Simulation summary

Formula & Symmetry & System & Theory & Remark & Result \\
\hline
surface-hydroxylated (0001) α-Al2O3 (areal density of bridging OH = 15.3 nm⁻²) & - & Ru atom (in a molecule with no bond to the surface; bonded to 10 C) of intact adsorbed (benzene)(1,3-cyclohexadiene)ruthenium, adsorbate coverage of 0.73 per nm² & PBEsol ΔSCF on r2SCAN+rVV10 geometries & its lab check passed, but had no case like this; its calibration, in a metal, may not carry over; less sure for a transition metal in a compound & Ru 3d5/2 core ionization energy (relative to the vacuum level of the surface with no adsorbate, calibrated using one experimental peak) 284.40 eV \\
monoclinic hafnium oxide & - & substitutional Hg on the Hf site (Hg_Hf), charge -3, spin 1/2, about C1 symmetry, nucleus: O with 3 Hf at 2.03 to 2.15 Å, 2.55 Å from the atom with the most spin & DD-PBE0 on HSE06 geometries & this charge is never the stable one & a_iso(¹⁷O) -67.5 MHz; anisotropic ¹⁷O hyperfine coupling constant b (A∥ = a + 2b) -4.90 MHz; nuclear quadrupole coupling constant of ¹⁷O -0.80 MHz; net unpaired spin inside the atomic Voronoi polyhedron 0.057 electrons \\
Ir(acac) adsorbed on Ir(100) & - & acac: acetylacetonate & optB88-vdW//rev-vdW-DF2 & the same calculation in rev-vdW-DF2 missed its lab check & E_form using solid Ir and CH4, H2O and H2 gases as references 4.18 eV \\
α-cristobalite SiO2(101) with 4.9 single silanols per nm², then modified (added HCl: 4.9 per nm²) & - & recoil ejection of HCl from the surface, kick along the outward normal to the group HCl as a whole, which has no covalent bonds to the surface and whose H lies 0.34 Å below the highest atom, 1.63 nm² cell at 0 K, one trajectory after a recoil of 0.6858 eV & r2SCAN molecular dynamics & - & maximum attractive force on the departing HCl 0.26 eV/Å; height gain of the HCl at peak restoring force 0.58 angstrom; polar angle of the HCl flight direction upon escape from the surface 38 deg; in-plane translational energy of HCl on leaving the surface 0.08 eV; internal (rotational + vibrational) kinetic energy of the ejected HCl as it comes clear 0.00 eV; slab kinetic energy at the moment of HCl escape 0.07 eV \\
Ru(0001)-p(2×2)-O (θ = 1/4, hcp sites) & - & C atom (bonded to 2 F, and to 2 Ru of the surface) of intact adsorbed CF2, adsorbate coverage of 0.99 per nm² & PBEsol ΔSCF on r2SCAN+rVV10 geometries & its lab check passed, but had no case like this; at best metastable, as a reacted form is lower & C 1s BE (vs. E_F, one-point calibration to experiment) 286.92 eV \\
titanium nitride & Fm-3m, No. 225 & substitutional Cd on the N site (Cd_N) & optB86b-vdW on r2SCAN geometries & not checked against measurements & solution energy of Cd relative to bulk Cd and N2 10.05 eV \\
rutile TiO2 & P42/mnm & Cr on Ti's site, charge +1, spin 1/2, about C1 symmetry, nucleus: Ti with 6 O at 1.90 to 2.01 Å, 2.94 Å from the atom with the most spin & HSE & - & net unpaired spin inside the atomic Voronoi polyhedron 0.006 electrons; spin-up minus spin-down s occupation in the atom's PAW sphere 0.002 electrons; site-projected net spin of p character (PAW sphere) 0.002 electrons; d-orbital spin population in the atom's PAW sphere 0.004 electrons \\
hexagonal gallium nitride & - & substitutional Mg on the Ga site adjacent to substitutional Be on the Ga site (Mg_Ga–Be_Ga), total magnetic moment 1 μB for q = -1 and 0 μB for q = -2 & HISS & the pair isn't bound at some charges; such values missed their lab check & classical (Franck-Condon) emission energy for radiative electron capture at charge -1 1.86 eV; optical ionization energy (vertical) for electron detrapping from charge -2 3.50 eV; photon energy of vertical emission on hole capture at charge -2, if radiative 0.56 eV; optical ionization energy (vertical) for hole detrapping from charge -1 2.20 eV \\
freestanding ZrO2 membrane with (101) faces and 6 cation layers, derived from the tetragonal P42/nmc polymorph & - & indexed on a 3.6 × 3.6 × 5.2 Å cell, with 2 H2O taken up on each face, doped with 1 Ti for Zr per 45 Å² cell, dopants in the outermost cation layer & r2SCAN+rVV10 & not checked against measurements; sensitive to the arrangement of H & change in vacuum-level discontinuity on dopant incorporation (surface near the dopants minus remote surface) 0.24 eV \\
gas-phase protolysis Cu(iPr-amd) + CH3CH(CH3)OH → Cu(CH3CH(CH3)O) + HiPr-amd & - & HiPr-amd: N,N'-diisopropylacetamidine, iPr-amd: N,N'-diisopropylacetamidinate & PW6B95-D3(BJ)//ωB97X-D3(BJ) & the same calculation in ωB97M-V missed its lab check on transition metals' reaction enthalpies & Δ_rH(298 K) 49.5 kJ mol⁻¹ \\
diamond cubic silicon & Fd-3m, No. 227 & Na in an interstitial position adjacent to C on a lattice site (Na_i–C_Si), total magnetic moment 1 μB for q = 0 and 0 μB for q = -1 & r²SCAN & one charge is never the lowest (negative U); the pair isn't bound at some charges & mass-weighted displacement ΔQ between charge states 0 and -1 3.08 amu^½ Å; maximum atomic displacement between charge states 0 and -1 0.46 angstrom \\
Cl/Cu(111) at a coverage of 9.1 atoms/nm² & - & recoil ejection of Cu from the surface, out-of-plane outward kick to Cu, recoil energy 7.485 eV, surface bonds 9 Cu-Cu and 3 Cu-Cl, 1.60 Å below the highest atom, 0.66 nm² cell, T 0 K, one MD run & r2SCAN molecular dynamics & - & pull-back force on Cu at 10.59 fs 1.13 eV/Å; pull-back force on Cu at 22.43 fs 1.87 eV/Å; pull-back force on Cu at 35.12 fs 0.28 eV/Å; pull-back force on Cu at 45.98 fs 0.62 eV/Å; pull-back force on Cu at 59.4 fs 1.38 eV/Å; pull-back force on Cu at 71.32 fs 1.72 eV/Å \\
clean AlN(10-10) surface & - & ordered monolayer of the phosphonic acid C10H6F17O3P (R-PO(OH)2 → RPO3H* + H*, R = 1H,1H,2H,2H-perfluorodecyl, H* on a surface anion), 3.24 molecules/nm², 1 per cell & rev-vdW-DF2 & this kind of calculation missed its lab check; such tilts were far too large; protons moved, so the layer isn't quite the equation's product & tilt angle of the tails relative to the surface normal 39 deg \\
amorphous Al2O3 film on a β-Ga2O3(-201) substrate & - & O atom (bonded to 3 Al at 1.73 to 1.86 Å; 2.4 Å from the defect's centre; 2.7 Å into the amorphous Al2O3 from the interface) at an O vacancy (charge 0; 4.4 Å into the amorphous Al2O3 from the interface) in a stack & HSE & one small model of the interface; the glass has partly ordered & IAO-derived net atomic charge q(O) in the ground state -0.91 e \\
H3O⁺-assisted hydrolysis of the Ge–N bond of GeF3-NH2 (a model cluster for the oxidized germanium nitride surface) in water & - & 3 additional explicit water molecules, 1 M etchant, associative mechanism & DLPNO-CCSD(T)/CBS//B3LYP-D4 plus ωB97M-V/SMD solvation & this method missed its lab check; the change with temperature is unreliable & log10 k (Eyring, per bond, k in s⁻¹, 80 °C, 1 M etchant) -1.9; log10 k (Eyring, per bond, k in s⁻¹, 160 °C, 1 M etchant) 0.9 \\
4H-silicon carbide & - & Au in an interstitial position (Au_i), 4H polytype, charge +2, spin 1/2, about Cs symmetry, nucleus: C with 3 Si at 1.82 to 1.83 Å and 1 Au at 2.04 Å, 3.63 Å from the atom with the most spin & r2SCAN on HSE06 geometries & - & net unpaired spin inside the atomic Voronoi polyhedron 0.094 electrons \\
zirconium carbide & Fm-3m, No. 225 & substitutional Co on the C site (Co_C) & RPBE on r2SCAN geometries & not checked against measurements & solution energy of Co relative to bulk Co and diamond 4.32 eV \\
amorphous GaZnO_x (Ga/Zn = 2/1) & - & O vacancy (charge +1; the missing O was bonded to 2 Ga and 1 Zn; nearest metals Ga at 1.7 Å, Ga at 1.7 Å, Zn at 2.1 Å, Zn at 3.6 Å and Zn at 3.8 Å) & HSE06 on r2SCAN geometries & not checked against measurements; a learned potential made the glass; this form is never the stable one in HSE06 & rms width of the whole ESR spectrum from In, Ga and H hyperfine coupling 50.8 mT; root-mean-square width of the entire electron spin resonance spectrum arising from indium, gallium and hydrogen hyperfine interactions (neglecting the nucleus that broadens it most) 13.6 mT; fractional spin participation ratio in a supercell of approximately 170 atoms 0.048 \\
zinc-blende CdTe & F-43m & P on Te's site next to a vacancy of Cd, charge -2, C3v symmetry & r²SCAN & - & average P–Cd bond length (3 bonds of the defect P, 64-site supercell, single k-point) 2.522 angstrom; net μ_spin 1 μB \\
amorphous In-Ga-Zn-O (In:Ga:Zn = 1:2:1) & - & O atom (neighbours Ga at 1.95 Å (which has 4 O), Ga at 1.95 Å (4 O), In at 2.25 Å (5 O), Zn at 2.32 Å (4 O); 1.58 Å from the defect) at an O vacancy (charge +2; the missing O was bonded to 1 In, 1 Ga and 1 Zn; nearest metals Ga at 1.9 Å, Zn at 2.1 Å, In at 3.0 Å, In at 3.1 Å and In at 3.4 Å) & r²SCAN & not checked against measurements; a learned potential made the glass; the structure isn't a minimum in HSE06; includes a lasting rearrangement of the glass; without the cell's charged background, about 0.2 eV higher per unit of positive charge; with the core hole its sign may differ & O 1s binding energy shift in the initial-state approximation, relative to the O mean in the pristine film 1.28 eV; O 1s binding energy shift in the initial-state approximation, relative to the same atom without the defect 1.25 eV \\
aqueous cleavage of the Hf-O bond of Hf(OH)3-OAl(OH)2(H2O) (a cluster model of doped or mixed HfO2) by F⁻ & - & 3 additional explicit water molecules, 1 M etchant, pathway in which the metal first binds the incoming group & LC-ωPBE-D3(BJ)/SMD//B3LYP-D4 & this method missed its lab check; includes the metal's uptake of water; the metal may hold too few waters; forms with a further bridge, which can be much lower, were left out & Gibbs free energy of TS2 (Hf–O bond cleavage) relative to the separated reactants at 25 °C -38.3 kJ mol⁻¹ \\
SiMe3(NMe2) adsorbed on hydroxylated monoclinic ZrO2(001), with 7.5 bridging OH per nm² & - & coverage 0.93 per nm², intact & RPBE-D3//r2SCAN+rVV10 & not checked against measurements & adsorption energy E_ads (negative = exothermic) -0.91 eV \\
hexagonal La2O3 & P-3m1 & Si on La's site next to interstitial H, charge -2, C1 symmetry, local vibrational mode: the 5th highest of 5, mainly a stretch of O-Si & r²SCAN & its lab check passed, but had no case like this; the structure may be metastable in r2SCAN & harmonic vibrational frequency shift on substituting ³⁰Si for the defect's ²⁸Si -8.3 cm^-1; Δω_harm (¹⁶O → ¹⁸O at an O site 1.72 Å from the defect Si) -20.5 cm^-1 \\
β-Si3N4(0001) with 6.0 NH2 and 6.0 NH per nm² & - & band of the free N-H stretch of hydrogen-bonded NH2 bonded to Hf and Si (the higher in wavenumber of 2 such; one mode per cell) at the reacting site before the step N-H* + N-Hf(NH2)3* → (N)2Hf(NH2)2* + NH3 (earlier: HfCl4 binds at N-H and loses Cl as HCl, then NH3 replaces the grafted group's Cl with NH2, releasing HCl (three times)), 1.5 nm² cell & r2SCAN+rVV10 & - & average length of the stretching bonds 1.011 angstrom; axial component of the bond's Cartesian interatomic force constant 41.7 eV/Å² \\